First-principles data

When lanthanum aluminum oxide (Imma, orthorhombic) (-1% biaxial strain in the (001) plane) is calculated with PET-OMat-S (machine-learned potential), the elastic strain energy is 2.777 meV atom⁻¹ and the avg. in-plane stress (+ = tension) is -4.075 GPa.
We ran PET-MAD-S 1.6 (machine-learned potential) on GeCSi10 (Cm) (+3.38% shear strain between [010] and [001]) and found that its elastic strain energy is 3.011 meV atom⁻¹ and its shear component of the stress tensor is 1.540 GPa.